monoclinic HfTeSe (C2/m, no. 12) was studied in r²SCAN+D3(BJ), where its length of lattice vector a equals 14.51 Å, its unit cell dimension b equals 3.871 Å, its unit-cell edge length c equals 6.681 Å, its theoretical density equals 7.534 g/cm^3, its average distance from each atom to its closest neighbor equals 2.736 Å and its interaxial angle β in the conventional cell equals 115.2 degrees.
Mo2C (P-31m) was studied in DFT-PBEsol, where its length of lattice vector a equals 5.184 Å, its unit-cell edge length c equals 4.729 Å, its theoretical density equals 9.229 g/cm^3 and its average distance from each atom to its closest neighbor equals 2.090 Å. As measured, Mo2C (hexagonal close-packed L'3, P63/mmc) has a density of 9.18 g/cm³ (293 K, experimental).
Within DFT-r2SCAN, tetragonal WGe2 (I4/mmm, no. 139) is found to have a length of lattice vector a of 3.324 Å, a unit-cell edge length c of 8.181 Å, a theoretical density of 12.09 g/cm^3 and an average distance from each atom to its closest neighbor of 2.671 Å. Measurements on it find a = 3.337, c = 8.276 Å (MoSi2 type, W-rich limit of homogeneity range, quenched from 77 kbar synthesis, X-ray powder diffraction) and a density of 12.1 g/cm³ (MoSi2 type, X-ray density, Ge-rich limit of homogeneity range, X-ray powder diffraction).
tetragonal Al3PAs2 (I-4m2, no. 119) was studied in DFT-r2SCAN, where its length of lattice vector a equals 3.967 Å, its unit-cell edge length c equals 16.81 Å, its theoretical density equals 3.287 g/cm^3, its average distance from each atom to its closest neighbor equals 2.419 Å, its minimum first-shell coordination distance d_min of Al equals 2.392 Å and its d_max from Al to its first coordination shell equals 2.447 Å.
monoclinic TeS2 (C2, no. 5) was studied in r²SCAN+D3(BJ), where its length of lattice vector a equals 7.915 Å, its unit-cell edge length c equals 4.910 Å, its theoretical density equals 3.908 g/cm^3 and its average distance from each atom to its closest neighbor equals 2.207 Å.
Within DFT-r2SCAN, orthorhombic Na2InGaH4 (Amm2, no. 38) (+2.4% uniaxial strain along [001]) is found to have a length of lattice vector a of 4.553 Å, a unit cell dimension b of 4.978 Å, a unit-cell edge length c of 11.61 Å, a theoretical density of 2.961 g/cm^3, an average distance from each atom to its closest neighbor of 1.904 Å and a minimum first-shell coordination distance d_min of Na of 2.434 Å.
Within DFT-PBEsol, tetragonal MnZn3N (P4/mmm, no. 123) is found to have a length of lattice vector a of 4.081 Å, a unit-cell edge length c of 3.818 Å, a theoretical density of 6.922 g/cm^3, an average distance from each atom to its closest neighbor of 2.139 Å and an average distance between Mn and its 2 nearest neighbours of 1.909 Å.
PbZnSSe (P63mc) (at 3 GPa) was studied in r²SCAN+rVV10, where its length of lattice vector a equals 3.838 Å, its unit-cell edge length c equals 14.89 Å, its theoretical density equals 6.704 g/cm^3, its average distance from each atom to its closest neighbor equals 2.474 Å, its minimum first-shell coordination distance d_min of S equals 2.331 Å and its d_max from S to its first coordination shell equals 2.331 Å.
α-As2Te3 (C2/m) (-4.5% uniaxial strain along [001]) was studied in r²SCAN+D3(BJ), where its length of lattice vector a equals 14.72 Å, its unit cell dimension b equals 4.072 Å, its unit-cell edge length c equals 9.521 Å, its theoretical density equals 6.225 g/cm^3, its average distance from each atom to its closest neighbor equals 2.714 Å and its minimum first-shell coordination distance d_min of Te equals 2.640 Å. In experiments on As2Te3 (C2/m), a = 14.4 Å (300 K, on the paper's own axes). In experiments on unstrained As2Te3 (monoclinic, C2/m), the density is 6.25 g/cm³.
tetragonal CaPdNiP2 (I-4m2, no. 119) was studied in DFT-r2SCAN, where its length of lattice vector a equals 4.024 Å, its unit-cell edge length c equals 9.531 Å, its theoretical density equals 5.749 g/cm^3 and its average distance from each atom to its closest neighbor equals 2.453 Å.
orthorhombic ZrPd3Au2 (Cmmm, no. 65) (-2% biaxial strain in the (001) plane) was studied in DFT-r2SCAN, where its length of lattice vector a equals 4.004 Å, its unit cell dimension b equals 12.13 Å, its unit-cell edge length c equals 4.019 Å, its theoretical density equals 13.68 g/cm^3, its average distance from each atom to its closest neighbor equals 2.825 Å and its minimum first-shell coordination distance d_min of Pd equals 2.823 Å.
tetragonal KIn4 (I4/mmm, no. 139) was studied in DFT-r2SCAN, where its length of lattice vector a equals 4.848 Å, its unit-cell edge length c equals 12.74 Å, its theoretical density equals 5.527 g/cm^3 and its average distance from each atom to its closest neighbor equals 3.084 Å.
orthorhombic ZrSi2CGe2 (Imm2, no. 44) (-1.5% biaxial strain in the (100) plane) was studied in DFT-r2SCAN, where its length of lattice vector a equals 3.256 Å, its unit cell dimension b equals 3.825 Å, its unit-cell edge length c equals 17.86 Å, its theoretical density equals 4.550 g/cm^3, its average distance from each atom to its closest neighbor equals 2.170 Å and its minimum first-shell coordination distance d_min of Ge equals 2.353 Å.
rhombohedral VGaF6 (R-3, no. 148) (+2.25% biaxial strain in the (0001) plane) was studied in DFT-HSE06, where its length of lattice vector a equals 5.294 Å, its theoretical density equals 3.676 g/cm^3 and its d_max from F to its first coordination shell equals 1.940 Å.
tetragonal BeCdSe2 (P-4m2, no. 115) (-0.5% biaxial strain in the (001) plane) was studied in DFT-r2SCAN, where its length of lattice vector a equals 3.896 Å, its unit-cell edge length c equals 5.906 Å, its theoretical density equals 5.175 g/cm^3, its average distance from each atom to its closest neighbor equals 2.370 Å, its minimum first-shell coordination distance d_min of Cd equals 2.624 Å and its d_max from Cd to its first coordination shell equals 2.624 Å.
Within DFT-HSE06, cubic Ba2CrSbO6 (Fm-3m, no. 225) is found to have a length of lattice vector a of 8.038 Å, a theoretical density of 6.963 g/cm^3, an average distance from each atom to its closest neighbor of 2.165 Å, a minimum first-shell coordination distance d_min of Ba of 2.842 Å and a d_max from Ba to its first coordination shell of 2.842 Å.